| compound | space group | system | theory | remark | result |
|---|---|---|---|---|---|
| an isolated pair of neutral Be and Ar atoms | - | lowest electronic state found, positive if the Ar end is positive | scalar-relativistic r²SCAN | - | permanent dipole moment (PDM) at R = 3.5 Å 0.25 D |
| Nb at the Σ7 (321)[-111] symmetric tilt grain boundary in bcc Mo | - | one solute atom per 0.93 nm² | DFT-PBEsol | only its sign in r2SCAN was checked against measurements | change in Griffith work of interfacial separation per solute atom (Rice-Wang, negative if embrittling), solute at the energetically preferred site on either fracture surface 0.12 eV |
| Ir(111) surface with a 1/4 ML (2×2) oxygen overlayer in fcc hollow sites | - | Cl atom (in Cl5W; bonded to W; Cl-W 2.32 Å) of reacted WCl6 (split into Cl5W (on Ir and O) and Cl (on Ir)), adsorbed at a surface density of 0.98 × 10¹⁴ per cm² | r²SCAN ΔSCF on r²SCAN+rVV10 geometries | its lab check passed, but had no case like this; other products may be lower | Cl 2p3/2 binding energy (referenced to the Fermi level, calibrated to one measured line) 197.69 eV |
| Cl-covered Si₀.₅Ge₀.₅(100) surface (2×1, 1 Cl on each dimer atom) | - | etch step (*Ge)(*Si)GeCl2 + Cl2(g) → (*Si)GeCl3 + *GeCl (Cl2 breaking the Ge-Ge back bond; once the site has reacted with 1 Cl2), at the Ge that starts bonded to Cl at 2.18, Cl at 2.27, Si at 2.44 and Ge at 2.52 Å, whose 2.52 Å bond breaks, 1.22 nm² cell | r²SCAN+rVV10 | includes the strain of a crowded layer; one random arrangement of the alloy | change in surface-normal dipole per cell at the TS vs. the pre-reaction surface (outward positive) -0.02 e Å; shift in the cell's outward dipole moment in the adsorbed-product state, referenced to the surface before the step -0.15 e Å |
| α-quartz SiO2 | P3221 | Ir on Si's site, net spin 3 μB at charge 0 and 2 μB at charge -1, in a metastable form at charge -1 | DD-r²SCAN | - | (0/−1) charge transition level above the VBM 5.89 eV; (0/−1) charge transition level below the CBM 4.69 eV |
| the gas-phase dissociative ionization e⁻ + GaMeI → GaI + CH3⁺ + 2 e⁻ | - | - | PBE0-D3(BJ)//ωB97X-D3(BJ) | not checked against measurements | thermochemical threshold at 0 K 10.98 eV |
| process ZrHCl₂(g) + e⁻ → ZrCl₂(g) + H⁺(g) + 2e⁻ | - | - | B2GP-PLYP-D3(BJ)//ωB97X-D3(BJ) | not checked against measurements | thermochemical threshold at 0 K 16.59 eV |
| aluminium (Al) | Fm-3m, #225 | cleavage fracture on a (111) plane decorated with Os_Al substitutional defects, 1 Os per 4 primitive in-plane unit cells (planar density 3.63 × 10¹⁴ cm⁻²), electrically neutral cell, fracture plane between layers initially 2.30 Å apart | r²SCAN+rVV10 on r²SCAN geometries | not checked against measurements | relaxed work of separation W_sep (both surfaces combined) 2.52 J/m² |
| reduced-density amorphous InGaZnO₄ (ρ = 4.75 g cm⁻³) | - | Ga atom (bonded to 4 O; 3.70 Å from the defect) at an O vacancy holding two H (charge 0; as two H on metals; the missing O was bonded to 1 In, 1 Ga and 1 Zn; nearest metals Ga at 2.0 Å, Zn at 2.2 Å, In at 2.2 Å, Ga at 3.0 Å and Zn at 3.7 Å) | DFT (r2SCAN) | such values missed their lab check; a learned potential made the glass | C_Q(⁷¹Ga) -12.4 MHz; η_Q 0.52 |
| zinc-blende ZnSe | - | interstitial cobalt atom (Coᵢ) | DD-RSH-CAM | a lower state may be missing; this method missed its lab check on levels | zero-phonon line for hole capture in charge state +1 1.66 eV; reorganization energy for hole capture by the q = +1 defect 0.58 eV; free-to-bound emission peak (radiative hole capture, initial q = +1) 1.08 eV; emission linewidth at 300 K for hole capture by the +1 charge state 0.41 eV |
| gas-phase dissociative electron attachment e⁻ + Ru(OMe) → Ru⁻ + OCH3 | - | - | B2GP-PLYP-D3(BJ)//ωB97X-D3(BJ) | not checked against measurements; an atom's spin-orbit lowering may be too small | thermochemical threshold at 0 K 1.92 eV |
| gas-phase dissociative ionization e⁻ + 2-C5F8 → CF3CCCF2CF2⁺ + F + 2 e⁻ | - | parent molecule: octafluoro-2-pentyne | r²SCAN-D4//ωB97X-D3(BJ) | - | thermochemical threshold at 0 K 14.09 eV |